formula & theory & remark & thermochemical threshold energy at 0 K [eV] \\
\hline
gas-phase dissociative ionization e⁻ + SeH(NHtBu) → Se(NHtBu) + H⁺ + 2 e⁻ & ωB97M-V//ωB97X-D3(BJ) & not checked against measurements & 16.17 \\